According to PBE0-D3(BJ)//ωB97X-D3(BJ), the gas-phase dissociation COF2 → CF2 + O (remark: not checked against measurements) has a bond strength (BDE, 0 K) of 6.90 eV.